Calculated properties

Mg-substituted wurtzite ZnO (25% cation-site substitution), zero external stress, random alloy modelled by one Zn36Mg12O48 SQS; DFT-r2SCAN (remark: not checked against measurements); basal-plane static dielectric constant at fixed strain: 7.65; ε_33^S (static): 8.61
reaction Al(acac)(CH3)2* → Al(CH3)2* + acac* on Ru(10-15), acac: acetylacetonate; harmonic transition-state theory on optB88-vdW//rev-vdW-DF2 (remark: the same calculation in rev-vdW-DF2 missed its lab check on barriers; only an estimate, as no saddle converged; further bonds break past the saddle); 200 °C forward rate constant, log10(k/s⁻¹): 12.3; 300 °C forward rate constant, log10(k/s⁻¹): 12.7; 400 °C forward rate constant, log10(k/s⁻¹): 12.9; 300 °C reverse rate constant per site at unit coverages, log10(k/s⁻¹): 10.0; log10 of the reaction probability per incident gas molecule at 300 °C: 0.0
dissociation of Ti(HN(CH3)2)(NH)* into Ti(NH)* and HN(CH3)2* on N/Ti-terminated TiN(100); optB88-vdW//rev-vdW-DF2 (remark: this method puts whole depositions too far uphill); energy of reaction with all species adsorbed separately: 0.42 eV
first transition state in the aqueous cleavage of the Si-O bond of Si(NHSiH3)(OSiH3)(OH)-OSiH3 (a cluster model of silicon oxynitride) by acid hydrolysis with H3O⁺, 3 further explicit waters, etchant at 1 mol/L, associative path; at this point: Si-O forms; B3LYP-D4/C-PCM; length of the Si–O bond to the leaving group: 1.614 Å; magnitude of the imaginary wavenumber: 101 1/cm; bond-forming Si–O distance: 2.319 Å; angle between the incoming and leaving groups at the reaction center: 83 °
SiH4* + Br* → SiH3* + HBr* step on the (110) surface of W; r2SCAN+rVV10//rev-vdW-DF2 (remark: not checked against measurements); energy of reaction with all species adsorbed separately: 2.38 eV
acid dissociation [NbO(C6H5O2)(OH)2(H2O)] ⇌ [NbO(C6H4O2)(OH)2(H2O)]⁻ + H⁺ in water, ligand, in any protonation state: catecholate; DLPNO-CCSD(T)/CBS//B3LYP-D4 plus ωB97M-V/SMD solvation with no outer waters and a literature proton hydration energy (remark: the same calculation in ωB97M-V/SMD missed its lab check; the method's mean absolute error on like measurements is 4.4 log units); ionisation constant pKa at 25 °C: 1.0
an adlayer of dmap on Al-terminated θ-CuAl2(001), 1.83 nm² cell, dmap: 1-dimethylamino-2-propoxide; r2SCAN+rVV10//rev-vdW-DF2 (remark: not checked against measurements; the surface itself rearranges; may be far too high, as forms that rebuild the surface were set aside); ΔE_f per adsorbate at θ = 4.4 nm⁻² (ref. CH4(g), H2O(g), NH3(g), H2(g)): 3.66 eV
cubic In2O3, copper in an interstitial position (Cu(i)), at the chemical-potential limit giving the lowest formation energy, Δμ(Cu) = 0 eV (elemental reference); r2SCAN with HSE06 band edges + a hydrogenic model with r2SCAN's band mass (remark: a lower state may be missing; not checked against measurements); defect formation energy at the valence band maximum (q = 0): 2.42 eV
gaseous MoCl5(SMe)⁻, doublet, anion of: pentachloro(methanethiolato)molybdenum; ωB97X-D3(BJ); stockholder (Hirshfeld) charge on Mo: 0.57 e; lowest Cl Hirshfeld atomic charge: -0.34 e; most positive Cl net atomic charge by Hirshfeld partitioning: -0.27 e; Hirshfeld charge on the methanethiolato ligand: -0.14 e; unpaired spin population on molybdenum from Hirshfeld analysis: 0.93; lowest Hirshfeld spin population among the chlorine atoms: 0.02
gaseous GeMe2(NH2), name: amidodimethylgermanium; binary-encounter-Bethe (BEB) theory on Hartree-Fock orbitals with an ωB97M-V threshold (remark: not checked against measurements); total electron-impact ionization cross section at 8 eV: 0.188 Å²; total electron-impact ionization cross section at 10 eV: 0.563 Å²; total electron-impact ionization cross section at 12 eV: 1.04 Å²; total electron-impact ionization cross section at 15 eV: 2.17 Å²; total electron-impact ionization cross section at 20 eV: 4.90 Å²; total electron-impact ionization cross section at 30 eV: 8.70 Å²
Ni [Fm-3m], Pd on Ni's site; DFT-PBEsol (remark: the same calculation in RPBE missed its lab check); triply degenerate eigenvalue of the elastic dipole tensor (> 0 for dilatation of the crystal): 7.0 eV
isolated neutral C–Sc atom pair, unrestricted formalism, lowest electronic state obtained; scalar-relativistic PBE0 (remark: unlike r2SCAN's); net unpaired electron count at an internuclear distance of 0.15 Å: 3; net unpaired electron count at an internuclear distance of 0.2 Å: 1